{"formula": "one fluorine atom introduced into the amorphous Ta50Si20N30 structure", "case": "in one cell, at the highest saddle of the easiest endless path, with nearby atoms Ta 2.02, Ta 2.27, N 2.36 Å away, without zero-point energy", "xc": "PBEsol on rescaled r²SCAN geometries", "remark": "not checked against measurements; for H in metallic glasses such barriers are mostly above the measured ones; a learned potential made the glass", "activation energy of permeation (per atom, from F2 gas) [eV]": -0.37}
{"formula": "an extra O atom in amorphous Ru50Ti50", "case": "in one cell, at the highest saddle of the easiest endless path, with nearby atoms Ti 1.92, Ti 2.00, Ti 2.02, Ru 2.11, Ru 2.19 Å away, without zero-point energy", "xc": "RPBE on rescaled r²SCAN geometries", "remark": "not checked against measurements; for H in metallic glasses such barriers are mostly above the measured ones; a learned potential made the glass", "activation energy of permeation (per atom, from triplet O2 gas) [eV]": -1.80, "activation energy of diffusion [eV]": 1.70}
{"formula": "one bromine atom introduced into the amorphous TiSi structure", "case": "in one cell, at the highest saddle of the easiest endless path, with nearby atoms Ti 2.40, Ti 2.42, Ti 2.47, Ti 2.68, Ti 3.00 Å away, without zero-point energy", "xc": "PBEsol on rescaled r²SCAN geometries", "remark": "not checked against measurements; a saddle's energy may be too low, if the glass itself settled; for H in metallic glasses such barriers are mostly above the measured ones; a learned potential made the glass", "activation energy of permeation (per atom, from Br2 gas) [eV]": 3.56}
{"formula": "one nitrogen atom introduced into the amorphous Ru70Ta30 structure", "case": "mean over cells, without zero-point energy", "xc": "PBEsol on rescaled r²SCAN geometries", "remark": "not checked against measurements; for H in metallic glasses such barriers are mostly above the measured ones; a learned potential made the glass", "activation energy of permeation (per atom, from N2 gas) [eV]": 0.26}
{"formula": "one fluorine atom introduced into the amorphous Ru80P20 structure", "case": "in one cell, at the highest saddle of the easiest endless path, with nearby atoms Ru 2.00, Ru 2.12, P 2.16 Å away, without zero-point energy", "xc": "PBEsol on rescaled r²SCAN geometries", "remark": "not checked against measurements; for H in metallic glasses such barriers are mostly above the measured ones; a learned potential made the glass", "activation energy of permeation (per atom, from F2 gas) [eV]": 1.42}
{"formula": "one helium atom introduced into the amorphous Ta2N structure", "case": "in one cell, at the highest saddle of the easiest endless path, with nearby atoms Ta 1.90, Ta 2.00, Ta 2.30 Å away, without zero-point energy", "xc": "RPBE on rescaled r²SCAN geometries", "remark": "not checked against measurements; for H in metallic glasses such barriers are mostly above the measured ones; a learned potential made the glass", "activation energy of permeation (per atom, from He gas) [eV]": 3.98, "activation energy of diffusion [eV]": 2.66}
{"formula": "an extra Br atom in amorphous Ta36Si14N50", "case": "in one cell, at the highest saddle of the easiest endless path, with nearby atoms Si 2.23, Si 2.27, Ta 2.72, Ta 2.88, Ta 3.35, Ta 3.38, Ta 3.40 Å away, without zero-point energy", "xc": "RPBE on rescaled r²SCAN geometries", "remark": "not checked against measurements; one hop may have a higher saddle; an unconverged hop may be higher; for H in metallic glasses such barriers are mostly above the measured ones; a learned potential made the glass", "activation energy of permeation (per atom, from Br2 gas) [eV]": 3.99}